Computed values

Sc6IrSe2 (P-62m)
functional: DFT (r2SCAN)
formation energy from the elements: -1.03 eV atom⁻¹

C40 vanadium disilicide (P6222)
functional: DFT (r2SCAN)
formation energy from the elements: -0.47 eV atom⁻¹
observed: formation enthalpy -125.6 kJ/mol (hexagonal)

PdTa3S6 (P63/mcm)
functional: DFT (r2SCAN)
formation energy from the elements: -1.09 eV atom⁻¹

Re3S4Cl (P21/c)
functional: DFT (r2SCAN)
formation energy from the elements: -0.74 eV atom⁻¹